First-principles data

cyclo[C(CH3)(NCH3)N(CH3)SiH]* → SiHC(CH3)(NCH3)2* on Co(0001); harmonic transition-state theory on r²SCAN+rVV10//rev-vdW-DF2 (remark: the same calculation in rev-vdW-DF2 missed its lab check on barriers; the barrier may be far too high, as the path may not begin at the reactant's lowest pose; only an estimate, as no saddle converged); log10 of the forward rate constant in s⁻¹ at 200 °C -15.8; log10 of the forward rate constant in s⁻¹ at 300 °C -10.7; log10 of the forward rate constant in s⁻¹ at 400 °C -7.1
wet-etch step in which HF in water breaks the Cd-Se bond of the CdSe cluster model Cd(OH)(H2O)2-SeH, 1 M etchant, 3 more waters treated explicitly, bond from the metal to the incoming group forms first; PBE0-D3(BJ)/SMD//B3LYP-D4 (remark: this method missed its lab check; includes the metal's uptake of water; the metal may hold too few waters); G_rel of the reactant complex (RC) at 25 °C, with the infinitely separated reactants set to zero -36.4 kJ/mol; G(TS1) − G(separated reactants) for Cd–F formation at 25 °C -25.5 kJ/mol; Gibbs free energy change from the separated reactants to the bond-intact intermediate bearing a new non-water ligand on the metal center at 25 °C -45.5 kJ/mol; Gibbs energy of TS II relative to the separated reactants, Cd–O bond formation and Cd–Se bond cleavage, 25 °C 30.8 kJ/mol; free energy of the product complex with respect to the isolated reactants at 25 °C 16.3 kJ/mol
B3-type ZnO:Al with cation-site occupancies of 12.5% Al and 6.25% compensating vacancies, no applied stress, one SQS realization with cell contents Zn39Al6O48; DFT-LDA; cell length a 4.463 angstrom
ZrN [Fm-3m], dissolved Sb, rich limits set by the pure elements or spontaneous vacancies, ignoring other compounds; optB86b-vdW on r²SCAN geometries (remark: not checked against measurements); activation energy for interstitial diffusion at equilibrium under Zr-rich conditions, referenced to the most stable site 9.06 eV; activation energy for interstitial diffusion at equilibrium under N-rich conditions, referenced to the most stable site 11.26 eV
non-crystalline Ga2O3, reaction Ga-O + NH3 → Ga-NH2 + H-O of one molecule with one Ga-O bond, reaction product at one 1.78 Å bond chosen for a low-energy saddle point, where the attacked Ga had 4 O neighbours and the leaving O had 2 Ga, its other bond lying at 140° to this one; r²SCAN+rVV10 (remark: a learned potential made the glass; other bonds change too; the attacked bond doesn't fully break); partial charge of the attacked gallium from Bader analysis 1.93 e; leaving O Bader charge -1.32 e; Bader charge on the N atom of the molecule -1.36 e; q_Bader(transferred H) 0.64 e
amorphous multicomponent oxide with In, Ga and Zn cations in a mole ratio of 2:1:1, Ga atom (bonded to 4 O; to 5 O without the defect; 2.30 Å from the defect) at an O vacancy (charge +2; the missing O was bonded to 1 In, 2 Ga and 1 Zn; nearest metals In at 1.9 Å, Ga at 2.2 Å, Zn at 2.2 Å, Ga at 2.3 Å and Zn at 2.9 Å); LAK on r²SCAN geometries (remark: such values missed their lab check; a learned potential made the glass); NQCC C_Q for Ga-71 -11.9 MHz
CHCHCCHC(a) → CHCCHC(a) + CH(a) on the iridium (100) surface; rev-vdW-DF2 (remark: not checked against measurements); reaction energy for separately adsorbed reactants and products -0.40 eV
non-crystalline LaAlO3, reaction Al-O + HF → Al-F + H-O of one molecule with one Al-O bond, one reaction site chosen for a low transition state: 1.78 Å bond, attacked Al 4-fold coordinated by O, leaving O linked to 3 Al and 1 La, making angles of 91°, 92° and 175° with the bond; r²SCAN+rVV10 (remark: this method missed its lab check on reaction energies; a learned potential made the glass; other bonds change too; the search is unsure in glasses with a metal; the molecule falls apart with no barrier; the attacked bond doesn't fully break); energy of the product minus that of the free molecule plus the empty glass -1.67 eV